G0W0@ωB97X-D3(BJ)//ωB97X-D3(BJ) gives gaseous Sc(MeCp)3 (name: tris(methylcyclopentadienyl)scandium) (remark: not checked against measurements) a BE of occupied level 1 (levels counted from the highest, degeneracies grouped) of 6.8 eV, a BE of occupied level 2 (levels counted from the highest, degeneracies grouped) of 8.1 eV, a BE of occupied level 3 (levels counted from the highest, degeneracies grouped) of 8.4 eV, a BE of occupied level 4 (levels counted from the highest, degeneracies grouped) of 8.8 eV, a BE of occupied level 5 (levels counted from the highest, degeneracies grouped) of 12.1 eV and a BE of occupied level 6 (levels counted from the highest, degeneracies grouped) of 12.1 eV.
r²SCAN+rVV10 gives a free-standing (011) film of 8 cation layers cut from polar orthorhombic (Pca21) Hf0.5Zr0.5O2 (polar axis c, Hf and Zr in alternate planes, with 1 HCl taken up on each face per 37 Å² cell) (remark: not checked against measurements; the bare film is only metastable; it may have no barrier to the lower form; sensitive to the arrangement of H; only metastable) a Δ(E_vac − E_VBM) relative to the bare film (bulk VBM, mean of the two faces) of 2.05 eV.
r²SCAN with semicore states predicts that a Ga atom (bonded to 5 O at 1.87 to 2.20 Å) in a-InGaZnO (In:Ga:Zn = 1:4:1) (quenched, defect-free, sample ID 8) (remark: such values missed their lab check; a learned potential made the glass) has a C_Q(⁷¹Ga) of 23.5 MHz.
rev-vdW-DF2 predicts that solid Mo(C11H19N2)4 (C11H19N2 has SMILES CC(C)(C)c1cc(C(C)(C)C)[n-]n1) (molecular solid, space group: C2/c, formula units per primitive cell: 2) has an average Mo–N bond length of 2.151 Å, a shortest H···H contact between neighboring molecules of 2.09 Å, a shortest non-bonded C...H distance between molecules of 2.77 Å and a shortest C···C contact between neighboring molecules of 3.63 Å.
LAK on r²SCAN geometries predicts that Ta-doped α-Ga2O3 (space group R-3c), 1.56% Ta on the Ga sublattice, 6.5×10²⁰ cm⁻³ (periodic neutral dopants, r2SCAN lattice of the undoped material, dopant site symmetry 1, SOC not included) (remark: not checked against measurements; another form is close in energy, and other methods may prefer it) has a band-center energy of the second-lowest Ta d level in the minority-spin conduction band, referenced to the VBM of 6.29 eV, a minimum of the second-lowest minority-spin Ta d-derived conduction-band level relative to the valence band maximum of 6.26 eV, an upper edge of the second-lowest spin-minority Ta d level lying in the CB, above E_VBM of 6.30 eV, a tantalum (Ta) d level filling, second-lowest minority-spin level in the conduction band of 0.0 % and a Ta share of the second-lowest minority-spin Ta d level in the conduction band of 65 %.
r²SCAN on r²SCAN+rVV10 geometries predicts that one triplet O2 molecule in amorphous GeS2 (at one cell's bottleneck, centred 2.42 Å from the nearest atom of the undisturbed glass, closest contact O to S 2.88 Å) (remark: not checked against measurements; a learned potential made the glass; the search can miss sites where the gas takes an electron or reacts; one of the path's saddles is unconfirmed, so the barrier may be too low) has a permeation barrier (highest point on the lowest-barrier path through the glass, relative to the free gas) of 0.61 eV and an energy barrier for diffusion along the easiest path through the glass (highest point minus lowest-energy site) of 0.66 eV.
RPBE predicts that C54 TiSi2 with Ni substituted on Si sites at the (131) twin boundary (1 solute atom per 0.73 nm², axes chosen with a < b < c) (remark: not checked against measurements) has a change in ideal work of separation per segregant atom, Rice-Wang thermodynamic model, segregant at its most favourable site on either fracture surface (negative if embrittling) of 0.26 eV.
PW6B95-D3(BJ)//ωB97X-D3(BJ) gives the complex of the products Ta(N(CH3)2)I4 and Al(N(CH3)2)2I formed in the gas-phase ligand exchange of TaI5 with Al(N(CH3)2)3 (calculated as a singlet) (remark: not checked against measurements) an enthalpy minus the summed enthalpies of the isolated reactants, all at 298 K of -133.0 kJ/mol.
HSE06 ΔSCF on r²SCAN+rVV10 geometries predicts that a Hf atom (bonded to 4 Cl, and to O and F of the surface) of intact adsorbed HfCl4 on fluorinated wurtzite ZnO(10-10), with 11.9 F per nm² (coverage 0.75 per nm²) (remark: its lab check passed, but had no case like this; the surface is metastable, as it has a lower form; its calibration, in a metal, may not carry over; at best metastable, as a reacted form is lower; a bond of the surface opens; less sure for a transition metal in a compound) has a Hf 4f7/2 BE (vs. E_vac of the adsorbate-free surface, one-point calibration to experiment) of 24.22 eV.
ωB97X-D3(BJ) gives the transition state for the gas-phase protolysis reaction SiBr4 + HN(CH3)2 → SiBr3N(CH3)2 + HBr (singlet PES) an imaginary frequency magnitude of 95 1/cm and a sum of Hirshfeld charges on the atoms of the first reactant of -0.34 e.
DFT (PBEsol) gives Pca2₁ HfO2 with 6.25% La on cation sites, compensated by vacancies on 1.56% of O sites ((111)-oriented film at +3% epitaxial strain, biaxial, one Hf30La2O63 special quasirandom structure, uniform switching through the t-phase) (remark: not checked against measurements; probably an upper bound; the tetragonal structure is no minimum here, so the path may pass by others) a switching barrier E_b of 37.1 meV per formula unit.
ωB97M-V//ωB97X-D3(BJ) predicts that an intermediate of the gas-phase reaction Ru(cyclo[CHCHCHCHN])(EtCp) + Si(CH3)(OSiH3)3 → Ru(cyclo[CHCHCHCHN])(CH3) + Si(OSiH3)3(cyclo[C(CH2CH3)CHCHCHCH]) (singlet, whose only reacting bonds are the old Ru-C and the new Ru-C; second reactant: a molecular model of a methyl; surface modeled: a low-k organosilicate) (remark: not checked against measurements) has an enthalpy minus the summed enthalpies of the isolated reactants, all at 298 K of 183.6 kJ/mol.
B3LYP-D4/C-PCM predicts that aqueous-phase rupture of the Si–O linkage by H3PO4 in aluminum silicate modeled as the cluster SiF3-OAl(OH)2(H2O) (3 added explicit waters, c(etchant) = 1 mol/L, along the associative path) (remark: this method missed its lab check; the metal has fewer neighbors than in many solids, so may react far more easily than its film; the metal may hold too few waters; forms with a further bridge, which can be much lower, were left out) has a ΔG at 25 °C from the lower to the upper of the two points defining the ωB97M-V barrier of 51.1 kJ/mol.
r²SCAN+rVV10 gives the band of the antisymmetric deformation of CH3 bonded to Si (6 modes per cell) at the reacting site after the step O-H* + HfCl4 → O-HfCl3* + HCl on α-cristobalite SiO2(101) with 2.4 trimethylsilyl-capped oxygen atoms and 2.4 OH groups per nm² (cell covering 1.6 square nanometres) (remark: not checked against measurements; one of several forms of this termination; the product may have lower forms) a per-cell infrared absorption intensity for light polarized normal to the surface of 4.7 km/mol.
r²SCAN+rVV10 predicts that a shorted FeCAP made of (001)-oriented Pca21 ZrO2 and W(110) electrodes (8 cation planes thick, bcc W strained to fit the film, abrupt single-domain model, polarization counted from cubic fluorite, with 1/2 O removed and 1/2 N added for each outermost cation at its top interface, polarized away from the top interface) (remark: not checked against measurements) has a through-thickness electric field in the film (positive along P, negative against it) of 2.5 MV/cm.
PBEsol on rescaled r²SCAN geometries gives diffusion of interstitial Ar in AlTi2C [P63/mmc] (Ar kicks out Al and takes its lattice site en route) (remark: not checked against measurements; one hop wasn't confirmed by a DFT saddle, so a barrier may be higher; a lower path may have been missed) an E_m in the (001) plane (w/o ZPE) of 0.68 eV and a diffusion barrier in the (001) plane with r2SCAN zero-point correction of 0.66 eV.
harmonic transition-state theory on RPBE//rev-vdW-DF2 gives the reaction HCOOH* → HCOO* + H* on Rh(211) precovered with 1.7 (MeCp) per nm² (1.78 nm² cell) (remark: the layer has a lower arrangement that the search missed) a 200 °C forward rate constant, log10(k/s⁻¹) of 12.1, a 300 °C forward rate constant, log10(k/s⁻¹) of 12.3, a 400 °C forward rate constant, log10(k/s⁻¹) of 12.4 and a base-10 logarithm of the per-site reverse rate constant in s⁻¹ at 300 °C and unit coverages of 2.6.
RPBE on r²SCAN geometries predicts that diffusion of interstitial Zn in AlTa2C [P63/mmc] (remark: not checked against measurements) has a migration energy in the (001) plane of 0.44 eV, an upper bound on the migration barrier for three-dimensional diffusion of 8.34 eV and a solution energy at the highest saddle point, relative to bulk Zn of 2.03 eV.
rev-vdW-DF2 gives the α-MoO3(010)-supported W_5 cluster (bare support) (lowest total energy among the structures sampled, no cluster-surface reaction) (remark: the same calculation in r2SCAN+rVV10 missed its lab check; may include a change of the surface itself; an atom lies within the surface; includes a change of depth between the clusters; a much lower form may have been missed; rests on an intact structure that is metastable against reacting with the surface; the program warned about an electronic state) an energy to split into supported clusters of 3 and 2 atoms of -0.59 eV.
HISS + transition-state theory with r²SCAN prefactors gives an O vacancy in amorphous In-Ga-Zn oxide (In:Ga:Zn = 2:1:2) (161-atom sample no. 1) (remark: a learned potential made the glass; not checked against measurements; corrected for the glass's own relaxation) a log10 of the defect diffusion coefficient in cm²/s for charge state +2 at 100 °C of -23.8, a log10 of the defect diffusion coefficient in cm²/s for charge state +2 at 200 °C of -18.6, a log10 of the defect diffusion coefficient in cm²/s for charge state +2 at 300 °C of -15.3 and a log10 of the defect diffusion coefficient in cm²/s for charge state +2 at 400 °C of -13.0.
r2SCAN meta-GGA predicts that H_i in the interface region of HfO2 on Ga-terminated GaAs(001) (0.7 Å into the amorphous HfO2 from interface 2, the lower cation-terminated (001) face of GaAs against HfO2, bonded to 1 O at charge +1, bonded to 1 O at charge -1) (remark: one site in one model; the H stays a proton, with its electrons on the stack's own atoms; the same calculation in HSE06 missed its lab check) has an effective correlation energy U_eff at charge state 0 of -0.52 eV.
PBEsol on rescaled r²SCAN geometries gives C in an interstitial position (C_i) in Ta4N5 [I4/m] (most stable site, C next to 1 N, host N displaced off the lattice sites, C taken from diamond) (remark: not checked against measurements) a heat of solution without zero-point correction of 3.41 eV.
LC-ωPBE + transition-state theory with a kT/h prefactor predicts that a silicon dangling bond back-bonded to three oxygen atoms near the interface of SiO2 with Si(001) (3.1 Å into the amorphous SiO2 from interface 1, total charge 0, reaction: Si• + H2O → Si-OH + H) (remark: one path at one site in one model; the bonds that change differ from those named; the released atom ends up bonded, not free; not checked against measurements) has a base-10 logarithm of the reverse rate constant (s⁻¹) including zero-point energy at 125 °C of -8.0 and a base-10 logarithm of the reverse rate constant (s⁻¹) including zero-point energy at 400 °C of 0.8.
B3LYP-D4/C-PCM predicts that the third transition state in the aqueous cleavage of the Si-N bond of Si(OSi(OH)3)(OH)2-NHSiH3 (a cluster model of nitride with silica on it) by OH⁻ with N(CH3)4⁺ (3 further explicit waters, etchant at 1 mol/L, its parts already together, associative path; at this point: Si-N breaks) has a Si–N distance to the leaving group of 2.436 Å and an imaginary frequency magnitude of 186 1/cm.